First-principles data

B2GP-PLYP-D3(BJ)//ωB97X-D3(BJ) predicts that the gas-phase ion-pair formation e⁻ + TeHEt → TeH⁻ + C2H5⁺ + e⁻ (remark: not checked against measurements) has a thermodynamic threshold (T = 0 K) of 8.24 eV.